First-principles data

Task: estimate the DFT-r2SCAN result for a Zn atom (bonded to 4 O; 3.94 Å from the defect) at an O vacancy holding two H (charge 0; as two H on metals; the missing O was bonded to 1 In, 1 Ga and 2 Zn; nearest metals Ga at 1.9 Å, Zn at 2.1 Å, Zn at 2.1 Å, In at 2.4 Å and Zn at 3.3 Å) in amorphous In-Ga-Zn oxide (In:Ga:Zn = 2:1:3) (remark: such values missed their lab check; a learned potential made the glass).
Answer: nuclear quadrupole coupling constant C_Q of ⁶⁷Zn 28.7 MHz and quadrupole asymmetry parameter η 0.78

Task: estimate the DFT-r2SCAN result for a Zn atom (bonded to 4 O; to 5 O without the defect; 3.78 Å from the defect) at an O vacancy holding two H (charge +2; as one H on metal and a hydroxyl; the missing O was bonded to 2 In, 1 Ga and 1 Zn; nearest metals In at 2.0 Å, Zn at 2.1 Å, Ga at 2.3 Å, In at 2.8 Å and Zn at 3.2 Å) in InGaZnO4 with an amorphous structure (remark: such values missed their lab check; a learned potential made the glass).
Answer: nuclear quadrupole coupling constant C_Q of ⁶⁷Zn -23.3 MHz and quadrupole asymmetry parameter η 0.35

Task: estimate the LAK on r²SCAN geometries result for a Zn atom (bonded to 4 O; to 3 O without the defect; 2.75 Å from the defect) at an O vacancy (charge +2; the missing O was bonded to 4 Zn; nearest metals Zn at 1.9 Å, Zn at 2.4 Å, Zn at 2.7 Å, Zn at 2.8 Å and Ga at 3.1 Å) in amorphous Ga-Zn oxide (Ga:Zn = 1:5) (remark: such values missed their lab check; a learned potential made the glass; includes a lasting rearrangement of the glass).
Answer: nuclear quadrupole coupling constant C_Q of ⁶⁷Zn 35.4 MHz

Q: What does DFT-r2SCAN give for a Zn atom (bonded to 5 O; 3.64 Å from the defect) at an O vacancy holding one H (charge +1; as H on metal; the missing O was bonded to 4 In; nearest metals In at 2.1 Å, In at 2.3 Å, In at 2.3 Å, In at 2.5 Å and Ga at 3.5 Å) in amorphous 3:1:2 indium-gallium-zinc oxide (remark: such values missed their lab check; a learned potential made the glass)?
A: The nuclear quadrupole coupling constant C_Q of ⁶⁷Zn is 21.1 MHz and the quadrupole asymmetry parameter η is 0.60.